When hexagonal Au6InSn in P-6m2 is calculated with PET-OMAD-S (machine-learned potential), the B0 is 119 GPa. We ran PET-OMat-S (machine-learned potential) on Lu3Co2Zn in P4/mmm and found that its E_f is -0.3 eV per atom. We ran SevenNet-0 (machine-learned potential) on tetragonal CdSn3O4 in I4mm (remark: doubtful: it includes the strain energy of another functional's geometry) and found that its E_f is -1.2 eV per atom. We ran MN12-SX on trigonal SrFe2S6 in P-31m and found that its calculated VBM–CBM gap is 0.0 eV. We ran LAK on Bi2AlS4Cl in C2/m (remark: doubtful) and found that its electron effective mass m* is 0.46 m0. When 2H-gallium arsenide (-1.5% biaxial strain in the (11-20) plane) is calculated with bond-order (force field), the E_strain is 4.711 meV/atom and the ⟨σ∥⟩ (tension positive) is -2.234 GPa. We ran r2SCAN on hexagonal BaHfAs2 in P63/mmc and found that its cell volume per atom is 26 Å³/atom. We ran LDA on hexagonal Mg2CoSn in P63/mmc (-0.5% biaxial strain in the (0001) plane) and found that its calculated VBM–CBM gap is 0.0 eV. We ran HSE06 on rhombohedral LaAlO3 in R-3c (+3.6% shear strain between [1-100] and [11-20]) and found that its calculated direct band gap is 5.184 eV, its E_strain is 4.806 meV/atom and its shear component of the stress tensor is 4.376 GPa. Experiment gives unstrained LaAlO3 (perovskite, R-3c) a band gap of 5.6 eV. When monoclinic ordered Sn0.5Ge0.125Si0.375 in Cm is calculated with r2SCAN, the E_f is 0.1 eV per atom. We ran PBEsol on monoclinic Ag2CoAu9 in C2/m and found that its E_f is 0.0 eV per atom. We ran r2SCAN on tetragonal BaBi2PdO5 in P4/mbm and found that its absorption edge at α = 10 μm⁻¹ is 1.911 eV, its reflectivity at 589 nm is 30.95 %, its refractive index n (λ = 589 nm) is 3.326, its 589 nm extinction coefficient is 0.745, its refractive index n (λ = 193 nm) is 1.633 and its 193 nm extinction coefficient is 1.633. We ran PBEsol+DMFT on tetragonal TmMn2Ge2 in I4/mmm (-1.5% biaxial strain in the (110) plane) and found that its largest local d moment surviving at long times in the paramagnet is 2.083 μ_B and its maximum short-time (τ = 0) d-shell moment is 2.703 μ_B. When MnAg2Ga in P4/mmm is calculated with PET-OMat-S (machine-learned potential), the cell volume per atom is 17 Å³/atom. We ran LDA (VWN) on rhombohedral Hf2VS6 in R-3 (at 2 GPa) and found that its calculated VBM–CBM gap is 0.0 eV. When monoclinic N2S3O2 in C2/c is calculated with rev-vdW-DF2, the cell volume per atom is 17 Å³/atom. We ran PBEsol+SOC on Fe7Pd2 in P-3m1 and found that its magnetization M is 2.2 Bohr magnetons per atom. When Na3LuCl6 in R-3 is calculated with DD-RSH-CAM, the calculated VBM–CBM gap is 8.9 eV. When hexagonal YFe2N6 in P6/mmm is calculated with r2SCAN (remark: doubtful), the N(E) within ~0.2 eV of EF is 0.271 states/eV per atom. We ran HSEsol+SOC on rhombohedral Sc4Ag2PdAl in R-3m and found that its calculated VBM–CBM gap is 0.0 eV. We ran r2SCAN on rhombohedral SrScS2 in R-3m and found that its cell volume per atom is 22 Å³/atom. We ran HSE06 on rhombohedral InAl3Sb2As2 in R3m (-2.25% biaxial strain in the (0001) plane) and found that its calculated direct band gap is 0.358 eV, its E_strain is 11.50 meV/atom and its ⟨σ∥⟩ (tension positive) is -3.102 GPa. We ran PBEsol on tetragonal La2Ru3CoAl4 in P-4m2 and found that its B0 is 109 GPa. When tetragonal CeCu2P2 in I4/mmm is calculated with PET-OMat-S (machine-learned potential), the cell volume per atom is 16 Å³/atom.